With GGA-PBEsol, we obtain for tetragonal MoGe2 (-1.2% uniaxial strain along [100]) a D(E) averaged from about 0.2 eV below to about 0.2 eV above E_F of 0.246 states/eV per atom, an average electron speed at the Fermi level of 4.024 10⁵ m/s, an energy relative to the unstrained structure of 1.940 meV atom⁻¹ and a uniaxial stress (tension positive) of -3.442 GPa.